Simulation summary

Crystal; Symmetry; System; Functional; Remark; Result
CdSnSiO5; C2/c; -; hybrid DFT (HSE06); -; "calculated least direct gap 4.27 eV; density 5.71 g/cm³; energy above competing phases 9 meV/atom"
LaTiNbO6; Pc; -; DFT (r2SCAN); -; formation energy -3.39 eV per atom
BeO; Pnnm; temperature: 300, bands: hse06, carriers: holes, doping: 19; phonons at Γ and the response to a field (r²SCAN); -; "static permittivity, as AMSET was given it 6.9; polar phonon's effective energy 136 meV"
MgBe2Br6; C2/m; -; rev-vdW-DF2; -; "density 3.91 g/cm³; energy above competing phases 63 meV/atom"
Bi4CdTe7; P-3m1; -; HSE06 with spin-orbit coupling; -; calculated band gap 0.06 eV
TaTc2Ga; Fm-3m; -; DFT-PBEsol; -; formation energy -0.27 eV per atom
Li2BiSe2Br; P-3m1; pair: Br Se; PET-MAD, in a cluster expansion on structures that the potential relaxed and DFT didn't; or higher; temperature of full disorder by a learned potential's cluster expansion 4000 K
BaCaSb; I4/mmm; -; r²SCAN+rVV10; -; net magnetic moment 0.00 μB per atom